Computed values

1. Pd2Se3S (P-1, triclinic): r2SCAN+rVV10 E_f -0.3 eV/atom
2. Li2PbBr4 (P4/mmm, tetragonal): r2SCAN+rVV10 V/N 28 Å³ per atom
3. AsTeI (C2/m, monoclinic): r2SCAN+rVV10 magnetic moment per atom 0.0 Bohr magnetons per atom
4. SrPd2Hg (R-3m, rhombohedral): DFT-r2SCAN bulk modulus B 86 GPa
5. Li2RuO3 (C2/m, monoclinic): DFT-r2SCAN calculated density 5.12 g/cc, E_compound − E_competing phases -12 meV per atom, cohesive energy 4.71 eV/atom, DOS at the Fermi level 0.06 per eV per atom
6. YSbO4 (P2/c): DFT-r2SCAN calculated density 6.03 g/cc, E_compound − E_competing phases 26 meV per atom, cohesive energy 5.61 eV/atom
7. half-Heusler MnPdTe: r2SCAN+rVV10 V/N 21 Å³ per atom
8. Ba3Lu2O5Cl2 (I4/mmm, tetragonal): DFT-HSE06 theoretical bandgap 5.1 eV
9. LuAcS3 (Pnma): DFT-r2SCAN (remark: the crystal is unstable) decomposition energy for release of solid S 3.41 eV per S atom
10. Ca2MgSnN (P4/mmm, tetragonal): r2SCAN+rVV10 E_f -0.9 eV/atom
11. Bi2CuTiO6 (P21/c, monoclinic): r2SCAN+U E_f -1.8 eV/atom
12. K5Na7O6 (P1, triclinic): DFT-r2SCAN E_f -1.2 eV/atom
13. InAlTe2 (I4/mcm, tetragonal): DFT-HSE06 theoretical Eg (direct) 0.26 eV
14. Hf3Re3B2As (P-6, hexagonal): DFT-r2SCAN shear modulus of elasticity 139 GPa, Young's modulus E 351 GPa
15. CuAlSe2 (P-42c, tetragonal): DFT-HSE06 theoretical bandgap 2.1 eV [experimental value: CuAlSe2 (I-42d): band gap = 2.6 eV]
16. Li2Mg(CO3)2 (R3, rhombohedral): r2SCAN+rVV10 magnetic moment per atom 0.0 Bohr magnetons per atom
17. MnTaTe4 (P-3m1, trigonal): r2SCAN+rVV10 V/N 27 Å³ per atom
18. Sr2VH2O2 (I4/mmm, tetragonal): DFT-r2SCAN site magnetic moment (max.) 1.89 μ_B, magnetic polarization J 0.00 T, magnitude of the spin polarization at the Fermi level 0.0 %, energy change from FM to the most stable non-FM ordering -148 meV per magnetic atom
19. TiW3 (Fm-3m, cubic): DFT-PBE theoretical bandgap 0.0 eV
20. KBa3Sn3Cl13 (P3, trigonal): HSEsol V/N 32 Å³ per atom
21. Mg2TiSiO6 (R3, rhombohedral): DFT-r2SCAN E_f -3.1 eV/atom
22. CaThSi2Se6 (R3, rhombohedral): DFT-HSE06 theoretical Eg (direct) 2.37 eV
23. CsK2Au3Bi2 (R-3m, rhombohedral): r2SCAN+rVV10 calculated density 7.94 g/cc, cohesive energy 2.83 eV/atom
24. Sr2Pd2Al (I4/mmm): DFT-r2SCAN calculated density 5.06 g/cc, cohesive energy 3.49 eV/atom, DOS at the Fermi level 0.587 per eV per atom
25. InGeTe (R-3m, rhombohedral): r2SCAN+rVV10 calculated density 5.61 g/cc, E_compound − E_competing phases 38 meV per atom, cohesive energy 3.32 eV/atom, DOS at the Fermi level 0.013 per eV per atom
26. Li2NiIO6 (R3, rhombohedral): r2SCAN+U E_f -1.2 eV/atom
27. MgPtAu4 (Cm, monoclinic): DFT-r2SCAN calculated density 16.53 g/cc, cohesive energy 3.83 eV/atom, DOS at the Fermi level 0.23 per eV per atom
28. orthorhombic GdAlO3: DFT-HSE06 E_f -3.4 eV/atom [experimental value: formation enthalpy = -1785 kJ/mol (perovskite, 298 K)]
29. K2CuAuCl6 (P-1): HSEsol magnetic moment per atom 0.0 Bohr magnetons per atom
30. Se2S3Cl2 (C2, monoclinic): r2SCAN+D4 magnetic moment per atom 0.0 Bohr magnetons per atom
31. cubic CaMn7O12: r2SCAN+U E_f -2.2 eV/atom
32. K2Tl2Al3F13 (P2/m): r2SCAN+rVV10 theoretical bandgap 5.2 eV